Crystal  Symmetry  Functional  Result
RbGa(SeO4)2  P-3  r2SCAN  magnitude of CQ(Ga) 2.73 MHz; max. NQR freq. (Ga) 1.36 MHz; electric field gradient Vzz at Se -7.10 ×10²¹ V/m²; EFG asymmetry parameter η at the Se site 0.00
La4NiAg3  P4/mmm, tetragonal  r2SCAN  average Bader charge of La 1.26 e; average Bader charge of Ni -1.34 e; average Bader charge of Ag -1.23 e